{"formula": "amorphous SiO2 with 4.1 OH per 100 Å² of surface", "case": "reaction [C4H10O3P]* + Mo(CO)6 → [C4H10O3P]Mo(CO)5* + CO at a full inhibitor layer of butylphosphonic acid (bound by BuPO3H2 + OH* → PC4H10O3* + H2O; 3.4 per nm²), 10 Pa gas pressure, 1.45 nm² cell", "xc": "transition-state theory on ωB97M-V//r2SCAN+rVV10", "remark": "not checked against measurements; an unconfirmed saddle; one patch of a glass that a learned potential made; the slab has a lower form; with estimated vibrations", "activation energy for reaction out of the adsorbed state from the Arrhenius equation at 250 °C [eV]": 1.24, "log10 of the rate constant from the adsorbed state in s⁻¹ at 250 °C": 1.0, "log10 k_r (reverse reaction, k_r in s⁻¹) at 250 °C": 10.3, "log10 of the reaction probability per surface collision at 250 °C": -9.0}